DFT results

## 6-cation-layer unsupported (101) slab of anatase TiO2 (space group I41/amd), p(2×1), clean surfaces, 2 substitutional Nd at Ti sites with 1 O vacancy per 39 Å² cell, dopants in the surface cation layer
LDA on r2SCAN+rVV10 geometries results
remark: the same calculation in r2SCAN+rVV10 missed its lab check
segregation energy from the film's middle (negative if favorable): -0.418 eV per Nd